BaSi$_2$ [C2/m], $\mathrm{Ge_{Si}}$ (site 2 of 2), site fraction 1/16 | PET-OMAD-S (machine-learned potential) | substitution energy -0.15 eV
LaIrPtGa$_2$ [Cmme], $\mathrm{Sn_{Ga}}$ (5-fold site), site fraction 1/12 | PBEsol | substitution energy 0.56 eV
Ta$_3$AlC$_2$ [P6$_3$/mmc], $\mathrm{In_{Ta}}$ (3-fold site), site fraction 1/24 | r2SCAN | substitution energy 3.99 eV
Pd$_5$AgSi [P4/mmm], $\mathrm{Cd_{Ag}}$, site fraction 1/4 | rev-vdW-DF2 (remark: doubtful: it includes the strain energy of another functional's geometry) | substitution energy -0.89 eV
ordered Ba$_{2.5}$Sr$_{0.5}$Mg$_2$ [P4/mmm], $\mathrm{Sn_{Mg}}$ (site 1 of 2), site fraction 1/16 | PBEsol (remark: doubtful) | substitution energy -1.23 eV
CoAgAl$_3$ [P3m1], $\mathrm{Sn_{Al}}$ (8-fold site), site fraction 1/18 | GAM | substitution energy -0.27 eV
Cd2Zn3Te5 [R3m], Se substituting for Te (site 4 of 5), 1 in 20 | r2SCAN | substitution energy -0.27 eV
W3MoCrN5 [P3m1], Ta substituting for Mo, 1 in 4 | SG4 (remark: doubtful: it includes the strain energy of another functional's geometry) | substitution energy -1.53 eV
Cu3Au-type MnNi$_3$, $\mathrm{Ge_{Ni}}$, site fraction 1/24 | r2SCAN | substitution energy -0.56 eV
Mg$_2$Rh [I4/mcm], $\mathrm{Li_{Mg}}$, site fraction 1/16 | PET-MAD-S 1.6 (machine-learned potential) | substitution energy 0.65 eV
TaSe$_2$ [P-6m2], $\mathrm{Pd_{Ta}}$ (site 1 of 3), site fraction 1/16 | HSE06+D3(BJ) (remark: doubtful: the cells may differ in a second way, such as a distortion that only some of them made, so their differences needn't come from the stated change) | substitution energy 1.61 eV
Sn$_2$GeSi$_{11}$ [P1], $\mathrm{Ga_{Sn}}$ (next to 2 Si and 2 Sn), site fraction 1/4 | HSE06 (remark: doubtful: it includes the strain energy of another functional's geometry) | substitution energy -0.69 eV